Within r2SCAN+rVV10, a (011) slab of β-NaFeO2-type LiInS2 is found to have a γ_surf of 0.7 J m⁻².
La4Ga2Sn5 (space group P2/m) was studied in r2SCAN meta-GGA, where its computed energy gap equals 0.0 eV.
Within HSE06 hybrid DFT, YSb15O24 (space group Pm) is found to have a computed minimum direct energy gap of 3.48 eV.
A (110) slab of Ru2NbAl (space group Fm-3m) was studied in r2SCAN meta-GGA, where its γ_surf equals 2.8 J m⁻².
Rb6HgS4 (space group P63mc) was studied in r2SCAN+rVV10, where its computed energy gap equals 1.9 eV.
Within HSE06 hybrid DFT, ordered Hf0.5Zr0.5O2 (space group P21212) is found to have a heat of formation of -3.6 eV per atom.
Within r2SCAN meta-GGA, Cu64Be (space group Fm-3m) (spin-restricted) is found to have a heat of formation of 0.0 eV per atom.
Y5Tl3 (space group P63/mcm) was studied in r2SCAN meta-GGA, where its heat of formation equals -0.5 eV per atom.
Within rev-vdW-DF2, BiGa7Se20 (space group Cm) is found to have a heat of formation of -0.3 eV per atom.
ordered Mg0.75Hg0.25S (space group P-43m) was studied in r2SCAN meta-GGA, where its shear modulus G equals 19 GPa and its Young modulus equals 52 GPa.
ZrSe3 (space group P21/m) was studied in vdW-DF-cx, where its volumetric mass density equals 5.85 g/cm^3 and its decomposition energy ΔE_d (compound minus competing phases) equals -62 meV/atom.
β-Nb2C was studied in r2SCAN meta-GGA, where its volumetric mass density equals 7.80 g/cm^3, its decomposition energy ΔE_d (compound minus competing phases) equals 21 meV/atom, its crystal binding energy relative to isolated atoms equals 7.40 eV per atom and its D(E_F) equals 0.37 per eV per atom. Experimentally, Nb2C (L'3 type, P63/mmc) has a density of 7.83 g/cm³. Experimentally, Nb2C (hexagonal, P63/mmc) has a cohesive energy of 8.1 eV per atom (atomization energy from thermochemical data at 298 K).